Simulation summary

Calculations on ruthenium incorporated on the cobalt sublattice (site 1 of 3) in rhombohedral Al3Co3Ni in No. 160 (Ru doping level: 8.33%) with GGA-PBEsol yield a density of states within about 0.4 eV of the Fermi level of 1.027 states/eV per atom, a spin polarisation near the Fermi level of -41.86 % and a largest spin moment on one atom of 1.324 μB.